Calculated properties

| Compound | Space group | System | Method | Remark | Electron work function [eV] |
|---|---|---|---|---|---|
| (001) monoclinic Ti2Fe3Pt4 surface | C2/m | 7.7 Å film | r2SCAN meta-GGA | doubtful | 4.22 |
| (101) tetragonal La3Cu4P4O2 surface | I4/mmm | 11.8 Å film | r2SCAN+rVV10 | - | 4.22 |